Within PBEsol0, HfZrSiN4 (I212121) is found to have a calculated band gap Eg of 3.18 eV.